Computed values

At the DFT-r2SCAN level, Pca2_1 Hf<sub>0.5</sub>Zr<sub>0.5</sub>O<sub>2</sub>:Al with 6.25% Al on the cation sublattice and 1.56% compensating plus 1.56% uncompensated V_O on the O sublattice (cell relaxed to zero stress, single Hf<sub>15</sub>Zr<sub>15</sub>Al<sub>2</sub>O<sub>62</sub> SQS, lowest-energy polarization inversion path found with no imposed uniformity, 32 f.u.) (remark: not checked against measurements; the saddle is unconfirmed; a path that begins at a vacancy wasn't tried) shows a switching barrier of 65.9 meV per formula unit. According to PBEsol ΔSCF on r2SCAN+rVV10 geometries, a C atom (in C13H17HfO; bonded to 3 H and O) of reacted Hf(MeCp)2Me(OMe) (split into C13H17HfO (on Ru) and CH3 (on Ru)) on adsorbate-free Ru (0001) facet (adsorbed at a surface density of 0.63 × 10¹⁴ per cm²) (remark: its lab check passed, but had no case like this; other products may be lower) has a core-level C 1s binding energy (from the Fermi level, calibrated to one measured line) of 286.04 eV. At the rev-vdW-DF2//r2SCAN+rVV10 level, the etch step *Ga + *NH2 + HF(g) → *Ga-F + NH3(g) (HF turning NH2 into NH3; once the site has reacted with 2 HF) on bare GaN(10-10) (0.99 nm² cell) (remark: not checked against measurements) shows an adsorption energy before reaction (negative if bound) of -0.84 eV, a reaction energy (from the separated reactants to the separated products) of 1.66 eV, a reaction energy (from the separated reactants to the separated products, at the best site found) of 0.01 eV and a reaction energy (from the separated reactants to the adsorbed products, before desorption) of -0.07 eV. At the scalar-relativistic PBE0 level, a neutral Ne atom interacting with a neutral Pt atom in vacuum (lowest state found, referenced to the free atoms) (remark: not checked against measurements) shows an interaction energy (0.6 Å apart) of 635.8 eV, an interaction energy (0.7 Å apart) of 367.9 eV and an interaction energy (0.8 Å apart) of 222.8 eV. At the DFT-r2SCAN level, tantalum nitride (TaN) in P-6m2, hexagonal (WC-type, (10-10)[-12-10] shear, other stress components relaxed) shows a shortest Ta-N distance (among the unstrained crystal's neighbours, at the highest stress) of 2.13 Å and a longest Ta-N distance (among the unstrained crystal's neighbours, at the highest stress) of 2.35 Å. At the DFT-HSE06 level, polar orthorhombic (Pca21) HfO2 with La on 3.12% of the cation sites and Nb on 3.12% of the cation sites (stress-free, one quasi-random Hf30LaNbO64 cell) shows a mean static permittivity (at fixed strain) of 22.1, a static permittivity along the long axis a (at fixed strain) of 19.3, a static permittivity along b (at fixed strain) of 24.1 and a static permittivity along the polar axis c (at fixed strain) of 22.9. At the harmonic transition-state theory on optB88-vdW//rev-vdW-DF2 level, CH<sub>3</sub>NC(CH<sub>2</sub>)NCH<sub>3</sub>* → CH<sub>3</sub>NCNCH<sub>3</sub>* + CH<sub>2</sub>* on Si-terminated CoSi<sub>2</sub>(111) with 16.1 preadsorbed Si atoms/nm² (1.12 nm² surface supercell) (remark: the same calculation in rev-vdW-DF2 missed its lab check on clean surfaces' barriers; the barrier may be too high, as the path starts above the reactants' lowest state; the surface itself rearranges) shows a log10 of the forward rate constant in s⁻¹ (200 °C) of -5.4, a log10 of the forward rate constant in s⁻¹ (300 °C) of -2.0, a log10 of the forward rate constant in s⁻¹ (400 °C) of 0.4 and a log10 of the backward rate constant in s⁻¹ (300 °C, per site at unit coverages) of 6.3. At the r2SCAN+rVV10 level, wurtzite ZnS with 25% Cd on the cation sublattice (stress-free, Zn<sub>36</sub>Cd<sub>12</sub>S<sub>48</sub> SQS supercell, one configuration, monodomain) (remark: not checked against measurements) shows a piezoelectric constant e33 of 0.31 C/m², a piezoelectric constant e31 of -0.21 C/m², a piezoelectric constant e15 of -0.16 C/m² and a piezoelectric constant e31,f of a clamped film of -0.32 C/m². According to ωB97M-V/C-PCM//B3LYP-D4, Si nitride Si-N scission by HF (Si(OH)<sub>3</sub>-NHSiF<sub>3</sub> cluster, aqueous phase) (3 extra explicit H2O, [etchant] = 1 M, associative pathway) (remark: this method missed its lab check; ωB97M-V's Si-N barriers are far below those from measured etch rates) has a Gibbs energy barrier at 25 °C (largest rise from the reactants or any minimum reached first) of 66.9 kJ/mol and a log10 of the Eyring rate per bond in s⁻¹ (25 °C, 1 mol/L of etchant) of 1.1. At the rev-vdW-DF2//r2SCAN+rVV10 level, the reaction aniline → C6H7N(H)* (in which the surface's O-H bond parts, with what it took from the surface in brackets) on amorphous WO<sub>3</sub> surface bearing 4.1 OH groups per square nanometer, a model of the native oxide on W metal (1.46 nm² surface unit cell) (remark: not checked against measurements; one patch of a glass that a learned potential made) shows a reaction energy (from the separated reactants to the adsorbed products) of -1.26 eV. According to PBEsol on rescaled r2SCAN geometries, a free-standing (110) slab, 0.62 nm thick, of cobalt monosilicide (CoSi) in P2<sub>1</sub>3, cubic (slab of 12 atomic layers with two silicon-terminated surfaces, each cleaved 0.58 Å above the subsurface Co/Si layer) (remark: functionals differ widely on its moments) has a density of states at the Fermi level of 0.754 states/(eV atom). According to DFT-r2SCAN, a gallium atom occupying a silicon lattice site (Ga<sub>Si</sub>) in beta-silicon nitride (net charge -1 e) (remark: such values missed their lab check) has an initial-state N 1s binding-energy shift from the perfect crystal (mean over 4 atoms 1.9 Å from the defect's centre) of -1.21 eV, an initial-state N 1s binding-energy shift from the perfect crystal (one atom 3.1 Å from the defect's centre) of -0.43 eV, an initial-state N 1s binding-energy shift from the perfect crystal (one atom 3.3 Å from the defect's centre) of -0.46 eV and an initial-state N 1s binding-energy shift from the perfect crystal (one atom 3.4 Å from the defect's centre) of -0.43 eV. According to DFT-PBEsol, atomic H_ads on the (110) face of molybdenum (Mo) in Im-3m, cubic (H adsorbed at the step of unreconstructed vicinal (5 4 -1), binding to 2 Mo on the terrace and 1 at the foot of the step, 11.5 Å wide terraces, one H every 8.1 Å along the [1-11] step direction) has a height above the unrelaxed step edge of -1.16 Å, an offset from the unrelaxed step edge towards the lower terrace of 2.99 Å and a shortest H-Mo distance of 1.93 Å. According to RPBE//r2SCAN+rVV10, the etch step (*Si)2(*SiH)SiH + NH3(g) → (*Si)2SiH(NH2) + *SiH2 (NH3 breaking the Si-Si dimer bond) on (2×1) Si(100) with H on every dimer atom, one each (surface unit cell of 1.18 nm²) (remark: not checked against measurements) has an adsorption energy before reaction (negative if bound) of 0.10 eV and a reaction energy (from the separated reactants to the product) of 0.23 eV. According to DFT-r2SCAN, an H atom (of a hydroxyl; nearest O at 0.971 and 2.18 Å; its O has Zn at 2.05 Å (which has 4 O), In at 2.10 Å (6 O), In at 2.54 Å (6 O)) at interstitial H (charge +1; as a hydroxyl; nearest metals Zn at 2.2 Å, Zn at 2.5 Å, In at 2.6 Å, In at 2.7 Å and Ga at 2.9 Å) in amorphous In-Ga-Zn-O (In:Ga:Zn = 5:1:6) (remark: such values missed their lab check, which had only other elements; a learned potential made the glass) has a quadrupole coupling C_Q of ²H of 0.283 MHz and a field-gradient asymmetry η of 0.01. At the detailed balance with unit sticking on RPBE//rev-vdW-DF2 level, SiI2 adsorbed on Si-terminated hexagonal MoSi2(10-11) (remark: the same calculation in rev-vdW-DF2 missed its lab check on binding energies; the surface itself rearranges) shows a log10 of the desorption rate constant in s⁻¹ (200 °C) of 1.0, a log10 of the desorption rate constant in s⁻¹ (300 °C) of 3.8 and a log10 of the desorption rate constant in s⁻¹ (400 °C) of 5.8.